Computed values

Calculations on N2TeS2 (C2/m) with r2SCAN+rVV10 (remark: without LO-TO splitting) yield a highest zone-center phonon frequency of 2400 cm-1.
With DFT (r2SCAN), we obtain for LiHo3Ge2O8F2 (C2/c) (at 600 K) a frequency below which heat is carried in 100 nm grains (50%) of 52 cm-1 and a frequency below which heat is carried in 100 nm grains (90%) of 220 cm-1.
With r2SCAN+U and HSE06, we obtain for Cr3(PO4)2 (P-1) a static dielectric constant of 6.7.
Calculations on MgV2O6 (C2/c) (at 300 K) with DFT (r2SCAN) yield a median speed (heat carriers along the best direction) of 2.8 km/s and a median lifetime (heat carriers along the best direction) of 1.9 ps.
Calculations on MgHg2Se3 (Imm2) with r2SCAN+rVV10 and r2SCAN yield a mean electronic permittivity of 8.19.
Calculations on LaBiO3 (R3c) with DFT (r2SCAN) (remark: signs depend on the cell's orientation) yield a second-harmonic coefficient (d33) of 5.34 pm/V, a second-harmonic coefficient (d31) of 4.96 pm/V and a second-harmonic coefficient (d22) of 2.59 pm/V.
Calculations on hole transport in KCd4As3 (R-3m) with r2SCAN + SOC (remark: The undoped crystal's own electrons and holes change the coefficient by 10 μV/K or more up to 10¹⁹ per cm³ at 300 K, up to 10²⁰ at 600 K and up to 10²⁰ at 900 K, and the second set's often at heavier doping and lower temperature too. Those values, of which some even have their sign reversed, hang on the gap, and on giving electrons and holes the same relaxation time. r2SCAN usually makes a gap too narrow) yield a Seebeck coefficient at 300 K (doping 1e+18 per cm³) of -91 μV/K, a Seebeck coefficient at 300 K (doping 1e+19 per cm³) of 47 μV/K, a Seebeck coefficient at 300 K (doping 1e+20 per cm³) of 90 μV/K and a Seebeck coefficient at 300 K (doping 1e+21 per cm³) of 29 μV/K.
Calculations on TaSeO5 (P1) with DFT (r2SCAN) (remark: without LO-TO splitting) yield a highest zone-center phonon frequency of 999 cm-1.
Calculations on epsilon-Fe2O3 with r2SCAN+U and HSE06 yield a largest longitudinal e of 0.68 C/m², a largest longitudinal d of 5.0 pC/N, a largest shear d of 9.3 pC/N, a size of hydrostatic d of 0.8 pC/N, a largest longitudinal g of 28.2 mV m/N and a largest thickness coupling k2 of 1.1 %.
Calculations on electrons in MgZnPtO4 (Imma) with HSE06 + SOC yield a Seebeck coefficient at 900 K (doping 1e+18 per cm³) of -631 μV/K, a Seebeck coefficient at 900 K (doping 1e+19 per cm³) of -435 μV/K, a Seebeck coefficient at 900 K (doping 1e+20 per cm³) of -261 μV/K and a Seebeck coefficient at 900 K (doping 1e+21 per cm³) of -137 μV/K.
With DFT (r2SCAN), we obtain for ZnBeSe2 (P3m1) (at 300 K) a lattice thermal conductivity (a) of 24 W/(m K), a lattice thermal conductivity (b) of 24 W/(m K) and a lattice thermal conductivity (c) of 18 W/(m K).
With DFT (r2SCAN), we obtain for CuScSnSe2S (Cmcm) (remark: has imaginary modes) a most imaginary phonon frequency of -54 cm-1, a highest phonon frequency of 294 cm-1 and a highest longitudinal phonon frequency at gamma of 294 cm-1.
With DFT (r2SCAN), we obtain for Ti3B4 (Immm) a plasma energy (a) of 5.2 eV, a plasma energy (b) of 3.5 eV and a plasma energy (c) of 3.2 eV.
With DFT (r2SCAN), we obtain for BaPt5 (P6/mmm) a resistivity at 300 K (a) of 23 μΩ cm and a resistivity at 300 K (c) of 17 μΩ cm.
Calculations on CeHo3S6 (P2_1/m) (at 300 K) with DFT (r2SCAN) yield a lattice thermal conductivity within one 100 nm grain (a) of 1.6 W/(m K), a lattice thermal conductivity within one 100 nm grain (b) of 3.1 W/(m K) and a lattice thermal conductivity within one 100 nm grain (c) of 2.0 W/(m K).
Calculations on Ca3Lu4O9 (R3) (at 300 K) with DFT (r2SCAN) yield a median free path (heat carriers) of 55 nm, a median speed (heat carriers) of 2.8 km/s and a median lifetime (heat carriers) of 14 ps.
Calculations on BaNdCuO2(BO3) (P4bm) with DFT (r2SCAN) (remark: 4f levels left out) yield an energy above hull of 0.0 meV/atom, a density of 6.34 g/cm³ and a net moment without 4f moments of 0.00 μB per formula unit.
With DFT (r2SCAN), we obtain for BeCdSi2P4 (I-4) (at 300 K) a frequency below which heat is carried (50%) of 54 cm-1 and a frequency below which heat is carried (90%) of 187 cm-1.
Calculations on holes in SiP2O7 (P21/c) with r2SCAN + SOC yield a Seebeck coefficient at 900 K (doping 1e+18 per cm³) of 776 μV/K, a Seebeck coefficient at 900 K (doping 1e+19 per cm³) of 578 μV/K, a Seebeck coefficient at 900 K (doping 1e+20 per cm³) of 380 μV/K and a Seebeck coefficient at 900 K (doping 1e+21 per cm³) of 188 μV/K.
With r2SCAN + SOC, we obtain for Cu3VSeS3 (R3m) (remark: The undoped crystal's own electrons and holes change the coefficient by 10 μV/K or more up to 10¹⁸ per cm³ at 900 K, and the second set's often at heavier doping and lower temperature too. Those values hang on the gap, and on giving electrons and holes the same relaxation time. r2SCAN usually makes a gap too narrow. HSE06 gives these bands a gap of 1.88 eV) a undoped Seebeck coefficient (a, 600 K) of 598 μV/K, a undoped Seebeck coefficient (a, 900 K) of 486 μV/K, a undoped Seebeck coefficient (c, 600 K) of 570 μV/K and a undoped Seebeck coefficient (c, 900 K) of 460 μV/K.
Calculations on AgCuPdF6 (P42nm) with DFT (r2SCAN) yield a rms displacement along one axis at 0 K (Ag) of 0.043 Å, a rms displacement along one axis at 0 K (Cu) of 0.040 Å, a rms displacement along one axis at 0 K (Pd) of 0.037 Å and a rms displacement along one axis at 0 K (F) of 0.069 Å.
With HSE06 + SOC, we obtain for electrons in Cu2Al2TeSe3 (C2) a highest power factor over relaxation time (300 K) of 1.7 ×10¹⁰ W/(m K² s), a highest power factor over relaxation time (600 K) of 4.5 ×10¹⁰ W/(m K² s) and a highest power factor over relaxation time (900 K) of 14 ×10¹⁰ W/(m K² s).
With r2SCAN+rVV10, we obtain for Ag2VF8 (C2/m) (remark: has imaginary modes; without LO-TO splitting) a highest zone-center phonon frequency of 659 cm-1.
With DFT (r2SCAN), we obtain for Nd4O4Se3 (Amm2) a highest polar longitudinal frequency of 524 cm-1.
With DFT (r2SCAN), we obtain for KZn4Sb3O12 (R3) (at 600 K) a lattice thermal conductivity (a) of 2.6 W/(m K), a lattice thermal conductivity (b) of 2.6 W/(m K) and a lattice thermal conductivity (c) of 2.9 W/(m K).
With r2SCAN+U and HSE06, we obtain for CaLa2MoO6 (P2_1/c) a strongest infrared line of 332 cm-1, a strongest infrared line's intensity of 1173 km/mol, a total infrared intensity of 9980 km/mol and a highest polar longitudinal frequency of 657 cm-1.
Calculations on CaBi2O6 (P-31m) (at 300 K) with DFT (r2SCAN) yield a median speed (heat carriers along the worst direction) of 1.3 km/s and a median lifetime (heat carriers along the worst direction) of 14 ps.
Calculations on Ca2Zr7O16 (R-3) with hybrid DFT (HSE06) yield an electronic permittivity of 4.18, a refractive index of 2.05, a birefringence of 0.028, a reflectance below the gap of 0.118 and an electronic polarisability of 38.1 Å³ per formula unit.
With DFT (r2SCAN), we obtain for InBS2 (R-3m) (remark: without LO-TO splitting) a highest zone-center phonon frequency of 741 cm-1.
With r2SCAN + SOC, we obtain for electrons in K2SrCr2O8 (R-3m) a highest power factor over relaxation time (300 K) of 13 ×10¹⁰ W/(m K² s), a highest power factor over relaxation time (600 K) of 15 ×10¹⁰ W/(m K² s) and a highest power factor over relaxation time (900 K) of 14 ×10¹⁰ W/(m K² s).
Calculations on Mg2SeS (I-42d) with DFT (r2SCAN) yield an electronic permittivity of 4.02, an ionic permittivity of 2.49, a refractive index of 2.00, a birefringence of 0.001, a reflectance below the gap of 0.112 and an electronic polarisability of 11.7 Å³ per formula unit.
Calculations on HoIr2 (Fd-3m) with DFT (r2SCAN) yield a phonon energy below which half of the resistivity at 77 K lies of 10 meV.